tetragonal SnWS4 [P-4m2] was studied in PET-OMat-S (machine-learned potential), where its heat of formation equals -0.47 eV/atom.
Within hybrid DFT (HSE06), rhombohedral Li4CuBr5 [R3m] is found to have a heat of formation of -1.50 eV/atom.
Within hybrid DFT (HSE06), AgAlSe2 [Ibam] (remark: doubtful: it relaxed to a cell whose proportions differ from the given one's by over 8%) is found to have a heat of formation of -0.72 eV/atom.
monoclinic Cd3Zn2Te5 [Cm] was studied in DFT (r2SCAN) (remark: doubtful: it includes the strain energy of another functional's geometry), where its heat of formation equals -0.55 eV/atom.
Within PET-OMat-S (machine-learned potential), Hf2MnPt9 [I4/mmm] (remark: not the ground state) is found to have a heat of formation of -0.85 eV/atom.
Within rev-vdW-DF2, trigonal SiBi4Te7 [P-3m1] is found to have a heat of formation of -0.15 eV/atom.
hexagonal NbPd2Al [P63/mmc] was studied in MS-B86bl (remark: doubtful: it includes the strain energy of another functional's geometry), where its heat of formation equals -0.55 eV/atom.
NbTe2 [P63/mmc] was studied in DFT (r2SCAN) (remark: doubtful: it includes the strain energy of another functional's geometry), where its heat of formation equals -0.52 eV/atom.
trigonal YCu3P2 [P-3m1] was studied in r2SCAN+rVV10+SOC, where its heat of formation equals -0.67 eV/atom.
C13P2 [R-3m] was studied in DFT (r2SCAN), where its heat of formation equals 0.76 eV/atom.
Within DFT (r2SCAN), rhombohedral Ru3Co2Al5 [R-3m] (remark: doubtful: it includes the strain energy of another functional's geometry) is found to have a heat of formation of -0.67 eV/atom.
Within rMS-RPBEl, tetragonal Ba2Y2Sn2O [I4/mmm] is found to have a heat of formation of -1.40 eV/atom.
tetragonal Y5SbBi4 [I4/m] was studied in MACE-MPA-0 (machine-learned potential), where its heat of formation equals -0.96 eV/atom.
Within DFT (PBEsol), hexagonal BaRh3Ni2 [P6/mmm] is found to have a heat of formation of 0.03 eV/atom.
triclinic C6H10ClNPbS2 [P-1] was studied in rVV10 (remark: doubtful: it relaxed to a cell whose proportions differ from the given one's by over 8%), where its heat of formation equals -0.26 eV/atom.
tetragonal Ti3MoCo2Cu2 [P4mm] was studied in OFR2 (remark: doubtful: it includes the strain energy of another functional's geometry), where its heat of formation equals -0.12 eV/atom.